The (11-20) surface of TiMoN2 [P-6m2] (film 7.1 angstroms in thickness) was studied in PBE, where its work function equals 3.69 eV.
The (110) surface of CaB6 [Pm-3m] (11.7 Å film) was studied in r2SCAN, where its work function equals 5.13 eV. As measured, CaB6 (Pm-3m) has a work function of 2.9 eV (thermionic emission).
Within LDA, the (001) surface of rock-salt ScN (film 13.5 angstroms in thickness) is found to have a work function of 3.86 eV.
Within HSE06, the (100) surface of ReGe2 [C2/m] (16.0 Å film) is found to have a work function of 4.77 eV.
The (110) surface of TiTaSi4 [F222] (film 6.3 angstroms in thickness) was studied in PBE, where its work function equals 4.20 eV.
A (001) slab of CaAg (thickness ≈ 14 Å, Au substituted for the outermost Ag) was studied in PBEsol, where its work function equals 3.09 eV.
The (100) surface of BaZrGe2 [Pmn21] (7.8 Å film) was studied in PBE, where its work function equals 2.78 eV.
Within r2SCAN, the (001) surface of NaHg [Cmcm] (film 8.0 angstroms in thickness) is found to have a work function of 2.92 eV.
The (10-10) surface of δ′-NbN [P63/mmc] (5.1 Å film) was studied in PBEsol, where its work function equals 3.60 eV. In the lab, NbN (phase not stated) shows a work function of 3.92 eV.
Within r2SCAN, the (111) surface of Ru [Fm-3m] (13.2 Å film) is found to have a work function of 4.97 eV. When Ru (P63/mmc) is measured, the work function is 4.5 eV.
Within PBEsol, the (10-10) surface of InAl2 [P-3m1] (film 13.3 angstroms in thickness) is found to have a work function of 3.84 eV.
Within PBE, the (0001) surface of hcp Pd (film 9.3 angstroms in thickness) is found to have a work function of 5.25 eV. Experiment gives Pd (Fm-3m) a work function of 5.12 eV (given as chemical potential of solid metal).